Sn2TeSe2 (space group Immm)
functional: r2SCAN+rVV10
CIELAB lightness: 73
CIELAB a*: 0.00
yellowness (b*): 1
chroma C*: 1